DFT results

Mo(110), with half a layer of O in threefold hollows (2×1), O atom (bonded to C, and to 2 Mo of the surface) of intact adsorbed tricarbonyl(2,3-dimethylbutadiene)ruthenium, coverage 0.89 per nm² | PBEsol ΔSCF on r2SCAN+rVV10 geometries (remark: its lab check passed, but had no case like this; at best metastable, as a reacted form is lower) | O 1s XPS peak position on a Fermi-referenced binding-energy scale calibrated with one measured line 531.48 eV
α-cristobalite SiO2(101) with 4.9 single silanols per nm², surface O atom (bonded to H and Si, and to Hf of the adsorbate; level with the adsorbate-free surface's top heavy atom) beside the adsorbed product of the step O-HfCl2(OH)* + H2O → O-HfCl(OH)2* + HCl (earlier: HfCl4 binds at O-H and loses Cl as HCl, then H2O replaces the grafted group's Cl with OH, releasing HCl), coverage 0.61 per nm² | r2SCAN ΔSCF on r2SCAN+rVV10 geometries (remark: its lab check passed, but had no case like this; the product may have lower forms) | O 1s BE (vs. E<sub>vac</sub> of the adsorbate-free surface, one-point calibration to experiment) 539.69 eV | O 1s binding energy shift relative to the substrate peak 1.71 eV | O 1s initial-state shift vs. the substrate line 1.41 eV | O 1s final-state shift vs. the substrate line 0.30 eV
hydrogen-passivated Si(100)-2×1 surface with a single H on every dimer atom, O atom (in C11H21O2; bonded to H and C; donating an H bond to O) of reacted 2,2,6,6-tetramethyl-3,5-heptanedione (enol) (turned into C11H21O2 (with H from the slab, on Si)), coverage = 0.42/nm2 | HSE06 ΔSCF on r2SCAN+rVV10 geometries (remark: its lab check passed, but had no case like this; other products may be lower) | O 1s BE (vs. E<sub>vac</sub> of the adsorbate-free surface, one-point calibration to experiment) 537.21 eV
monoclinic HfO<sub>2</sub>(-111) fluorinated to 18.3 F atoms/nm², surface O atom (bonded to 3 Hf; 4.7 Å below the adsorbate-free surface's top heavy atom; one of 3 alike) beside intact adsorbed SiMe3Cl, coverage = 0.76/nm2 | HSE06 ΔSCF on r2SCAN+rVV10 geometries (remark: its lab check passed, but had no case like this; the surface is metastable, as it has a lower form; a bond of the surface opens) | O 1s BE (vs. E<sub>vac</sub> of the adsorbate-free surface, one-point calibration to experiment) 537.47 eV | O 1s binding energy shift relative to the substrate peak -0.48 eV
amorphous Al<sub>2</sub>O<sub>3</sub> with 7.2 OH groups/nm², surface O atom (bonded to H and 2 Al; donating an H bond to O; 2.5 Å below the adsorbate-free surface's top heavy atom) beside intact adsorbed AlMe3, coverage = 0.90/nm2 | HSE06 ΔSCF on r2SCAN+rVV10 geometries (remark: its lab check passed, but had no case like this; one small patch, and a learned potential made the glass; the surface is metastable, as it has a lower form; at best metastable, as a reacted form is lower; a bond of the surface opens) | O 1s BE (vs. E<sub>vac</sub> of the adsorbate-free surface, one-point calibration to experiment) 537.96 eV | O 1s binding energy shift relative to the substrate peak 1.97 eV
amorphous Si3N4 with 4.3 NH2 and 4.3 NH per nm², O atom (in C6O6W; bonded to C; 5.4 Å above the adsorbate-free surface's top heavy atom) of reacted W(CO)6 (inserted into a surface Si-N bond), coverage 0.86 per nm² | r2SCAN ΔSCF on r2SCAN+rVV10 geometries (remark: its lab check passed, but had no case like this; one small patch, and a learned potential made the glass; the surface is metastable, as it has a lower form; other products may be lower) | O 1s BE (vs. E<sub>vac</sub> of the adsorbate-free surface, one-point calibration to experiment) 536.29 eV
Ir(111) with one fcc-bound O atom per four top-layer Ir atoms (2×2 periodicity), O atom (bonded to H and O; donating an H bond to O) of intact adsorbed H2O2, coverage = 0.98/nm2 | RPBE ΔSCF on r2SCAN+rVV10 geometries (remark: at best metastable, as a reacted form is lower) | O 1s XPS peak position on a Fermi-referenced binding-energy scale calibrated with one measured line 531.59 eV
amorphous InGaZnO4 with 6.9 OH per nm², surface O atom (bonded to Ga, and to Si of the adsorbate; 0.4 Å below the adsorbate-free surface's top heavy atom; one of 2 alike) beside the adsorbed product of the step O-H* + O-SiMe2(NMe2)* → (O)2SiMe2* + HNMe2 (earlier: SiMe2(NMe2)2 binds at O-H and loses NMe2 as HNMe2), coverage 0.86 per nm² | r2SCAN ΔSCF on r2SCAN+rVV10 geometries (remark: its lab check passed, but had no case like this; one small patch, and a learned potential made the glass; the surface is metastable, as it has a lower form; the product may have lower forms) | O 1s BE (vs. E<sub>vac</sub> of the adsorbate-free surface, one-point calibration to experiment) 535.40 eV | O 1s binding energy shift relative to the substrate peak 0.85 eV | O 1s initial-state shift vs. the substrate line -0.20 eV | O 1s final-state shift vs. the substrate line 1.05 eV
hydroxylated (-111) face of monoclinic-phase ZrO<sub>2</sub> bearing 4.5 bridging OH groups per square nanometer, O atom (in CH3O3S; bonded to S; accepting an H bond from O) of reacted MeSO3H (split into CH3O3S (on Zr) and H (on O)), coverage = 0.75/nm2 | r2SCAN ΔSCF on r2SCAN+rVV10 geometries (remark: its lab check passed, but had no case like this; other products may be lower) | O 1s BE (vs. E<sub>vac</sub> of the adsorbate-free surface, one-point calibration to experiment) 537.02 eV | O 1s binding energy shift relative to the substrate peak 2.35 eV | O 1s initial-state shift vs. the substrate line 0.97 eV | O 1s final-state shift vs. the substrate line 1.38 eV
a-SiO<sub>2</sub> between platinum (111) contacts, O atom (bonded to 2 Si at 1.62 to 1.64 Å with an angle of 132°; 3.7 Å into the amorphous SiO2 from the electrode's outer plane) in a stack | PBEsol ΔSCF on r2SCAN geometries (remark: atoms' shifts narrowly missed their lab check; one small model of the interface; the stack has a lower, rebuilt form; the oxide's binding energies are probably too high) | Fermi-level-referenced O 1s binding energy (calibrated with one measured line) 531.66 eV
(0001) surface of 4H-SiC with every top-layer Si atom terminated by a single OH, O atom (bonded to O of the surface; accepting 2 H bonds from O) of adsorbed atomic O, coverage = 1.02/nm2 | PBEsol ΔSCF on r2SCAN+rVV10 geometries (remark: an idealized termination; at best metastable, as a reacted form is lower; less sure, as electrons probably drifted into a level that the hole pulls down) | O 1s BE (vs. E<sub>vac</sub> of the adsorbate-free surface, one-point calibration to experiment) 536.30 eV
bare W(110) slab, O atom (in CH3O2S; bonded to S, and to W of the surface; one of 2 alike) of reacted MeSO3H (split into CH3O2S (on W) and OH (on W)), coverage = 0.88/nm2 | RPBE ΔSCF on r2SCAN+rVV10 geometries (remark: its lab check passed, but had no case like this; other products may be lower) | O 1s XPS peak position on a Fermi-referenced binding-energy scale calibrated with one measured line 531.37 eV
bare Ru(0001) slab, O atom (bonded to C and Hf, and to Ru of the surface; one of 3 alike) of intact adsorbed Hf(OMe)4, coverage = 0.99/nm2 | PBEsol ΔSCF on r2SCAN+rVV10 geometries (remark: its lab check passed, but had no case like this) | O 1s XPS peak position on a Fermi-referenced binding-energy scale calibrated with one measured line 531.26 eV
Al-doped HfO2/SiO2 on Si(001), mean line of the regular O atoms inside the amorphous SiO2 on the channel's lower face in a stack | PBEsol ΔSCF on HSE06 geometries (remark: one small model of the interface; includes this model's interface dipole) | Si-VBM-referenced O 1s binding energy E<sub>b</sub> with single-line calibration to experiment 532.49 eV